Simulation summary

Within r2SCAN, Mn6FeRh (211) (P4/mmm) is found to have a surface energy of 2.12 J/m2.

Within HSE06, Dy2Ge2O7 (C2/m) is found to have an electronic permittivity of 3.14, a lowest optical vibration at Γ of 65 cm⁻¹ and a highest vibration at Γ, with the longitudinal shift of 1016 cm⁻¹.

Within r2SCAN, NaBeAs (P63/mmc) is found to have a net moment of 0.00 μB/atom.

Sc2S (P4/nmm) was studied in r2SCAN, where its ratio of the second-greatest to the greatest of the three principal plasma energies equals 1, its share of sunlight that a flat surface absorbs equals 47 %, its transmittance of daylight through a film 10 nm thick equals 49 %, its plasmonic quality −ε1/ε2 at 633 nm equals 0.56, its reflectance at 633 nm equals 55 % and its contrast of the reflectance between polarisations at 633 nm equals 17 points.

La6CoHg2 (Amm2) was studied in r2SCAN, where its ratio of the second-greatest to the greatest of the three principal plasma energies equals 0.72, its share of sunlight that a flat surface absorbs equals 32 %, its transmittance of daylight through a film 200 nm thick equals 0.00 %, its plasmonic quality −ε1/ε2 at 555 nm equals 0.57, its reflectance at 555 nm equals 65 % and its contrast of the reflectance between polarisations at 555 nm equals 4 points.

AgSbS16F6 (C2/c) was studied in an optimally tuned hybrid (PBE-based), where its tuned share of exact exchange at short range equals 39.4 % and its spread of the Wannier function that it's tuned on equals 6.68 Å².

Within r²SCAN+U, CaLaMnSbO6 (Pc) is found to have a largest atomic moment of 4.20 μB, a magnetisation of 0.00 T and a lead of parallel spins over the best other order of -11 meV per magnetic atom.

Sr2Ga3 (Cmcm) was studied in r²SCAN, from the Fermi surface, where its mean plasma frequency equals 2.77 eV.

Within a fit to the RPA's screening (on r²SCAN's bands), SrZnAs2O7 (P21/c) is found to have an inverse range of the screening of 1.36 Å⁻¹.

Within r2SCAN, Hf5BSb3 (11-20) (P63/mcm) is found to have a surface energy of 1.22 J/m2.

Cs2GeTe3 (C2/m) was studied in HSE06, where its calculated band gap equals 1.46 eV.

zinc-blende BePo (temperature: 300, mass of: Po, mass: 127.6) was studied in Boltzmann equation in r²SCAN, with Po's mass set to 127.6, where its mean lattice thermal conductivity at 300 K by the Boltzmann equation in r2SCAN, with one element's mass changed equals 95.17 W/(m K), its lattice thermal conductivity in its best direction at 300 K by the Boltzmann equation in r2SCAN, with one element's mass changed equals 95.17 W/(m K), its lattice thermal conductivity in its worst direction at 300 K by the Boltzmann equation in r2SCAN, with one element's mass changed equals 95.17 W/(m K), its ratio of the best direction's lattice thermal conductivity to the worst's at 300 K by the Boltzmann equation in r2SCAN, with one element's mass changed equals 1.00, its mean lattice thermal conductivity with one isotope of each element at 300 K by the Boltzmann equation in r2SCAN, with one element's mass changed equals 95.17 W/(m K) and its mean width of the phonons, as a share of their frequency, at 300 K by the Boltzmann equation in r2SCAN, with one element's mass changed equals 0.31 %.

ZnCl2 (I-42d) was studied in Meep, on r²SCAN with the gap of HSE06, where its efficiency of a flat lens's zone at 532 nm equals 14.1 %.

TbSnTe (P4/nmm) was studied in r2SCAN, where its density equals 7.93 g/cm³, its energy above competing phases equals 37 meV/atom and its states at Fermi level equals 0.49 per eV per atom.

Ca3AlAs3 (Pnma) was studied in r2SCAN, where its energy of formation equals -1.27 eV/atom.

Hf2SnSb3 (P-4m2) was studied in r²SCAN+rVV10, with independent particles, where its film's extinction coefficient k at 193 nm equals 2.78 and its film's refractive index n at 193 nm equals 1.19.

Within r2SCAN, Th2IrAu (R-3m) is found to have an energy of formation of -0.91 eV/atom.

Within r²SCAN+rVV10, SnTe2 (P-3m1) is found to have a free path beyond which half of the heat is carried at 300 K by the Boltzmann equation in r2SCAN of 13.7 nm and a share of the heat-carrying phonons' scattering that is by four-phonon collisions at 300 K by the Boltzmann equation in r2SCAN of 7.0 %.

Within r2SCAN, ordered Mg0.75Zn0.25Se (P-43m) is found to have a lattice thermal conductivity along a at 300 K by the Boltzmann equation in r2SCAN of 16.23 W/(m K), a lattice thermal conductivity along b at 300 K by the Boltzmann equation in r2SCAN of 16.23 W/(m K), a lattice thermal conductivity along c at 300 K by the Boltzmann equation in r2SCAN of 16.23 W/(m K), a free path beyond which half of the heat is carried at 300 K by the Boltzmann equation in r2SCAN of 133.8 nm, a mean lattice thermal conductivity with one isotope of each element at 300 K by the Boltzmann equation in r2SCAN of 17.40 W/(m K) and a share of the heat-carrying phonons' scattering that is by four-phonon collisions at 300 K by the Boltzmann equation in r2SCAN of 14.8 %.

Within r²SCAN+rVV10, LaY3Se6 (P21/m) is found to have a volume of 26.9 Å³/atom.

Mg2CdTeSe2 (Cmc21) was studied in HSE06, on the structure from B3LYP, where its electronic permittivity in HSE06 equals 5.07.

Within HSE06, Cu2HgSiS4 (I-42m) is found to have an energy of formation of -0.53 eV/atom.

LiV4O5F7 (P1) was studied in Boltzmann equation in r²SCAN+U (remark: without scattering by spins), where its ratio of the best direction's lattice thermal conductivity to the worst's at 300 K by the Boltzmann equation in r2SCAN+U equals 1.31, its lattice thermal conductivity in its worst direction at 300 K by the Boltzmann equation in r2SCAN+U equals 3.79 W/(m K) and its mean lattice thermal conductivity in r2SCAN+U at 300 K equals 4.31 W/(m K).

Within PBE0, Ba3La4O9 (R3) is found to have a volume of 19.6 Å³/atom.

CuAl2AsSe2 (I-4m2) was studied in r2SCAN, where its lattice thermal conductivity along a at 300 K by the Boltzmann equation in r2SCAN equals 9.89 W/(m K), its lattice thermal conductivity along b at 300 K by the Boltzmann equation in r2SCAN equals 9.89 W/(m K), its lattice thermal conductivity along c at 300 K by the Boltzmann equation in r2SCAN equals 4.77 W/(m K), its free path beyond which half of the heat is carried at 300 K by the Boltzmann equation in r2SCAN equals 85.5 nm, its mean lattice thermal conductivity with one isotope of each element at 300 K by the Boltzmann equation in r2SCAN equals 8.29 W/(m K) and its share of the heat-carrying phonons' scattering that is by four-phonon collisions at 300 K by the Boltzmann equation in r2SCAN equals 16.8 %.

Ni5Al6 (Immm) was studied in r²SCAN with the coupling to phonons, where its Sommerfeld coefficient γ in r2SCAN, with any correction for spin-orbit coupling equals 13.31 mJ/(mol K²).

Gd2AsO5 (P-1) was studied in r2SCAN, where its density equals 6.55 g/cm³, its energy above competing phases equals 93 meV/atom and its cohesive energy equals 5.98 eV/atom.

Sr3Sc4O9 (R3) was studied in HSE06, where its calculated band gap equals 5.40 eV.

Within r2SCAN, CuZr4S8 (F-43m) is found to have a contrast of the reflectance between polarisations at 555 nm of 0 points.

Within r²SCAN+rVV10, Cd5Al2Te8 (I-4m2) is found to have a volume of 33.3 Å³/atom.

Within r2SCAN, Li3Nb3TeO12 (R3) is found to have a calculated least direct gap of 3.51 eV.

Within r²SCAN+rVV10 with independent particles and r²SCAN+rVV10's gap, spinel ZnIn2O4 (Fd-3m) (gap: own, wavelength: 589, thickness: 500) is found to have a spread of the onset of absorption between polarisations of 0.00 eV, an absorption coefficient at 589 nm of 0.11 per μm, a limiting solar efficiency of a film 500 nm thick of 12.8 % and an electronic permittivity by independent particles of 4.25.